r2SCAN+rVV10 predicts that Ge2H6 adsorbed on bare Ge(100), with buckled dimers (p(2×2)) (1.28 nm² cell) has a shortest distance from the molecule's H to the surface's Ge of 1.90 Å and an elongation of the molecule's most stretched Ge-H bond on adsorption of 5 %.